Calculations on the aqueous equilibrium [Ru(H2O)6]²⁺ + C10H12N2O8⁴⁻ ⇌ [Ru(C10H12N2O8)(H2O)]²⁻ + 5 H2O (ligand, in any protonation state: ethylenediaminetetraacetate) with r²SCAN-D4/SMD//B3LYP-D4 with 12 explicit outer waters (remark: the same calculation in ωB97M-V/SMD missed its lab check; the method's mean absolute error on like measurements is 2.9 log units; a structure keeps a stray imaginary mode) yield a log10 K_assoc at T = 25 °C of 46.8.
Calculations on aqueous complex formation ([Zn(H₂O)₆]^2+ + C₅H₁₀NO₂S^- = [Zn(C₅H₁₀NO₂S)(H₂O)₃]^+ + 3 H₂O) (ligand, in any protonation state: L-methioninate) with ωB97M-V/SMD//B3LYP-D4 with 12 explicit outer waters (remark: this method missed its lab check; the method's mean absolute error on like measurements is 2.5 log units) yield a log10 K_assoc at T = 25 °C of 7.8 and a standard reaction free energy ΔG° at 25 °C of -44.4 kJ/mol.
With r²SCAN-D4/SMD//B3LYP-D4 with no outer waters, we obtain for the formation of [Fe(CH₂N₅)₂(H₂O)₄] from [Fe(CH₂N₅)(H₂O)₅]⁺ and CH₂N₅⁻ in aqueous solution with loss of H₂O (ligand, in any protonation state: 5-aminotetrazolate) (remark: the same calculation in ωB97M-V/SMD missed its lab check; the method's mean absolute error on like measurements is 10.1 log units) a log10 K_assoc at T = 25 °C of 4.6.
Calculations on [Rh(H₂O)₆]^3+ + C₂H₃O₂^- <=> [Rh(C₂H₃O₂)(H₂O)₅]^2+ + H₂O (aqueous) (ligand, in any protonation state: acetate) with DLPNO-CCSD(T)/CBS//B3LYP-D4 plus ωB97M-V/SMD solvation with no outer waters (remark: the same calculation in ωB97M-V/SMD missed its lab check; the method's mean absolute error on like measurements is 9.5 log units) yield a log10 K_assoc at T = 25 °C of 19.2.
Calculations on the aqueous equilibrium [Hg(C2H3O2)(H2O)3]⁺ + C2H3O2⁻ + H2O ⇌ [Hg(C2H3O2)2(H2O)4] (ligand, in any protonation state: acetate) with PBE0-D3(BJ)/SMD//B3LYP-D4 with 12 explicit outer waters (remark: the same calculation in ωB97M-V/SMD missed its lab check; the method's mean absolute error on like measurements is 3.3 log units; a structure keeps a stray imaginary mode) yield a log10 K_assoc at T = 25 °C of 2.9.
With PBE0-D3(BJ)/SMD//B3LYP-D4 with no outer waters, we obtain for the formation of [Pb(C₃H₂O₄)₂(H₂O)]²⁻ from [Pb(C₃H₂O₄)(H₂O)₃] and C₃H₂O₄²⁻ with release of 2 H₂O in aqueous solution (ligand, in any protonation state: malonate) (remark: the same calculation in ωB97M-V/SMD missed its lab check; the method's mean absolute error on like measurements is 10.0 log units) a log10 K_assoc at T = 25 °C of 7.3.
With PBE0-D3(BJ)/SMD//B3LYP-D4 with 12 explicit outer waters, we obtain for the formation of [Mn(C₆H₄O₂)₂(H₂O)]²⁻ from [Mn(C₆H₄O₂)(H₂O)₄] and C₆H₄O₂²⁻ with release of 3 H₂O in aqueous solution (ligand, in any protonation state: catecholate) (remark: the same calculation in ωB97M-V/SMD missed its lab check; the method's mean absolute error on like measurements is 3.3 log units) a log10 K_assoc at T = 25 °C of 8.6.
With DLPNO-CCSD(T)/CBS//B3LYP-D4 plus ωB97M-V/SMD solvation with no outer waters, we obtain for [Cd(C₂H₇NO)(H₂O)₄]²⁺ + C₂H₇NO = [Cd(C₂H₇NO)₂(H₂O)₂]²⁺ + 2 H₂O (aqueous) (ligand, in any protonation state: ethanolamine) (remark: the same calculation in ωB97M-V/SMD missed its lab check; the method's mean absolute error on like measurements is 9.5 log units) a log10 K_assoc at T = 25 °C of 6.3.
With r²SCAN-D4/SMD//B3LYP-D4 with no outer waters, we obtain for the aqueous equilibrium [Co(H2O)6]²⁺ + C6H6NO6³⁻ ⇌ [Co(C6H6NO6)(H2O)2]⁻ + 4 H2O (ligand, in any protonation state: nitrilotriacetate) (remark: the same calculation in ωB97M-V/SMD missed its lab check; the method's mean absolute error on like measurements is 10.1 log units) a log10 K_assoc at T = 25 °C of 31.7.
With PBE0-D3(BJ)/SMD//B3LYP-D4 with 12 explicit outer waters, we obtain for the substitution of C₃H₄N₂ for H₂O in aqueous [Mn(C₃H₄N₂)(H₂O)₅]²⁺ to form [Mn(C₃H₄N₂)₂(H₂O)₄]²⁺ (ligand, in any protonation state: pyrazole) (remark: the same calculation in ωB97M-V/SMD missed its lab check; the method's mean absolute error on like measurements is 3.3 log units) a log10 K_assoc at T = 25 °C of -0.9.
With r²SCAN-D4/SMD//B3LYP-D4 with no outer waters, we obtain for CO₃²⁻ binding to [Ce(H₂O)₈]³⁺ in water to give [Ce(CO₃)(H₂O)₇]⁺ with release of H₂O (ligand, in any protonation state: carbonate) (remark: the same calculation in ωB97M-V/SMD missed its lab check; the method's mean absolute error on like measurements is 10.1 log units; Ce's f orbital was held fixed, which can move it by several kJ/mol) a log10 K_assoc at T = 25 °C of 20.2.
Calculations on the aqueous-phase process [Mn(H₂O)₆]³⁺ + C₂H₄O₇P₂⁴⁻ → [Mn(C₂H₅O₇P₂)(OH)(H₂O)₃]⁻ + 2 H₂O (ligand, in any protonation state: 1-hydroxyethane-1,1-diphosphonate) with ωB97M-V/SMD//B3LYP-D4 with no outer waters (remark: this method missed its lab check; the method's mean absolute error on like measurements is 9.3 log units) yield a log10 K_assoc at T = 25 °C of 59.3 and a standard reaction free energy ΔG° at 25 °C of -338.7 kJ/mol.
With r²SCAN-D4/SMD//B3LYP-D4 with 12 explicit outer waters, we obtain for the aqueous equilibrium [Pd(C3H4N2)(H2O)3]²⁺ + C3H4N2 ⇌ [Pd(C3H4N2)2(H2O)2]²⁺ + H2O (ligand, in any protonation state: pyrazole) (remark: the same calculation in ωB97M-V/SMD missed its lab check; the method's mean absolute error on like measurements is 2.9 log units) a log10 K_assoc at T = 25 °C of 9.1.
With PBE0-D3(BJ)/SMD//B3LYP-D4 with 12 explicit outer waters, we obtain for the aqueous complexation reaction [Mo(H₂O)₆]³⁺ + C₅H₇O₂⁻ = [Mo(C₅H₇O₂)(H₂O)₄]²⁺ + 2 H₂O (ligand, in any protonation state: acetylacetonate) (remark: the same calculation in ωB97M-V/SMD missed its lab check; the method's mean absolute error on like measurements is 3.3 log units) a log10 K_assoc at T = 25 °C of 17.2.
With ωB97M-V/C-PCM//B3LYP-D4 with no outer waters, we obtain for the aqueous equilibrium [Cu(NH2OH)2(H2O)]⁺ + NH2OH ⇌ [Cu(NH2OH)3]⁺ + H2O (ligand, in any protonation state: hydroxylamine) (remark: the same calculation in ωB97M-V/SMD missed its lab check) a log10 K_assoc at T = 25 °C of 0.2.
Calculations on the aqueous equilibrium [Fe(H2O)6]³⁺ + C7H4O3²⁻ ⇌ [Fe(C7H4O3)(H2O)4]⁺ + 2 H2O (ligand, in any protonation state: salicylate) with PBE0-D3(BJ)/SMD//B3LYP-D4 with no outer waters (remark: the same calculation in ωB97M-V/SMD missed its lab check; the method's mean absolute error on like measurements is 10.0 log units) yield a log10 K_assoc at T = 25 °C of 40.5.